Crystal & Space group & Case & Functional & Result & experiment \\
\hline
InNbO4 & Pnc2 & +2.4% biaxial strain in the (001) plane, other dimensions held & DD-r2SCANH & calculated band gap 5.30 eV & - \\
YPd2CuGa2 & P-3m1 & - & r2SCAN+SOC & calculated band gap 0.00 eV & - \\
HfCuNi & I4mm & in the unit cell of HfPdNi & GGA-PBEsol & resistivity from phonons at 300 K (in the basal plane) 17.58 μΩ cm; resistivity from phonons at 300 K (along c) 20.56 μΩ cm; electron-phonon coupling constant λ 0.286; electrons' mean free path at 300 K 8.681 nm & - \\
CeFeGe3 & I4mm & -2% uniaxial strain along [001] & CHGNet 0.3.0 (machine-learned potential) & lowest optical phonon at the zone centre (negative if imaginary) 46.29 cm⁻¹ & - \\
SnPtS2Se2 & C2/m & - & GW (G0W0@HSE06) & calculated band gap 1.41 eV & - \\
YLiSTe & R-3m & - & HSE12 & volume 24.8 Å³/atom & - \\
Ti4MgC2P & P-6m2 & - & OFR2 & volume 13.9 Å³/atom & - \\
cubic aluminium phosphide & - & - & GGA-PBEsol & formation energy -0.57 eV/atom & formation enthalpy = -164.4 kJ/mol (cubic, 298 K) \\
W2MoAl & P42/mmc & - & GGA-PBEsol & elastic constant C33 498.9 GPa; elastic constant C44 123.1 GPa; Poisson's ratio (Hill average) 0.265; longitudinal speed of sound in a polycrystal 5.786 km/s; transverse speed of sound in a polycrystal 3.273 km/s; elastic Debye temperature 438.5 K & - \\
BaCa2Mg6Sb6 & P-31m & - & PET-OMat-S (machine-learned potential) & volume 30.4 Å³/atom & - \\
InGa2AlSb4 & P-42m & - & v2-sregTM & mean electron effective mass 0.04 m_e & - \\
FrKI2 & R-3m & -3% biaxial strain parallel to (0001) & r²SCAN & static dielectric constant 5.1 & - \\
NiCu4 & I4/m & - & r²SCAN & formation energy 0.02 eV/atom & - \\
ReAlPb & I4mm & - & SOGGA & lowest optical phonon at the zone centre (negative if imaginary) 110.7 cm⁻¹ & - \\
CsSiTe3 & P-1 & - & r²SCAN & calculated smallest direct gap 1.488 eV & - \\
Ba3Pb2SnS6 & C2 & - & DD-r2SCANH & calculated band gap 2.89 eV & - \\